Simulation summary

Within r2SCAN, a Mg-on-vanadium substitution in VNbO4 (space group Pbcn, #60) (1 of 8 replaced) is found to have a ΔE_sub of -0.61 eV. A neutral H interstitial in La2Rh3AuGa4 (space group P-4m2) (30-atom cell) was studied in r2SCAN, where its greatest distance moved by any host atom equals 0.162 angstrom. Within MACE-MPA-0 (machine-learned potential), a neutral Ca vacancy defect in Ca2Sb2O7 (space group Fd-3m, #227) (44-atom cell, chemical potentials of the pure elements) is found to have a defect formation energy of 9.13 eV. Po6Bi5AsSe3 (space group Cm, #8) was studied in r2SCAN+D3(BJ), where its mean atomic volume equals 33.3 Å³ per atom. Within LDA (VWN), the (110) surface of Heusler ZrNi2Ga (space group Fm-3m) (10.7 Å film) is found to have a density of states N(E) averaged over approximately E_F ± 0.2 eV of 0.657 states/eV per atom. Au5CuNi3 (space group Fmm2, #42) was studied in PBEsol, where its computed E_g equals 0.00 eV. Within r2SCAN+rVV10, a Zn-on-Al substitution (next to 2 Al, 4 B and 8 Fe) in Fe4Al3B2 (space group P4/mmm, #123) (1 of 12 replaced) is found to have a ΔE_sub of 1.61 eV. Within rVV10, a S-on-I substitution in ScClI2 (space group C2/m, #12) (25% S-doped) is found to have a computed widest band gap in the vicinity of the Fermi level of 1.388 eV and a computed electronic gap between occupied and empty levels of 0.000 eV.